First-principles data

| crystal | symmetry | lab value | functional | result |
|---|---|---|---|---|
| L12 AuCu3 | - | Debye temperature 285 K (calorimetric, ordered) | r2SCAN+D3 | longitudinal acoustic velocity (vL) 4.44 km s⁻¹; transverse sound velocity 2.13 km s⁻¹; TD 301 K |
| monoclinic TaAlCa2O6 | P21/c, #14 | - | revPBE+D3 | volume per atom 11.1 Å³ per atom |
| FeSi-type RuGe | - | - | rVV10 | formation energy -0.17 eV/atom |
| zinc-blende CdS | F-43m | CdS (P63mc): Debye temperature 219 K | HSE06+D3 | TD 216 K |